[r2SCAN+rVV10 with HSE06 band edges] WTeS on Mo0.75W0.25Te2: barrier height for electrons going from Mo0.75W0.25Te2 to WTeS = -0.624 eV
[r2SCAN+rVV10] I-42d ZnSnP2(110) on Pnma Sb2Se3(100): work of separation (WoS) = 0.533 J m-2, minimum distance across the interface d_min = 2.29 Å, interface dipole = 0.423 eV